Calculated properties

| Compound | Case | Theory | Remark | Segregation energy from a substitutional site in bulk Rh (negative if bound) [eV] |
|---|---|---|---|---|
| Ge at the Σ5 (310)[001] symmetric tilt grain boundary in fcc Rh | substituting for Rh 1.8 Å from the boundary plane, one solute atom per 0.91 nm² | DFT-r2SCAN | this method missed its lab check | -0.60 |